{"formula": "CaB2O4", "sg": "Pbcn", "experiment": "density = 2.7 g/cm³ (orthorhombic)", "xc": "HSE06 hybrid DFT", "calculated least direct gap [eV]": 7.21, "density [g/cm³]": 2.67, "energy above competing phases [meV/atom]": 24}
{"formula": "NaAg3Se2", "sg": "C2/m", "xc": "HSE06 hybrid DFT", "calculated least direct gap [eV]": 0.63}
{"formula": "Fe(OH)2F", "sg": "Cc, No. 9", "xc": "HSE06 hybrid DFT", "calculated least direct gap [eV]": 4.08}
{"formula": "cesium copper hafnium telluride Cs2Cu2HfTe4", "sg": "C222, No. 21", "xc": "HSE06 hybrid DFT", "calculated least direct gap [eV]": 2.47}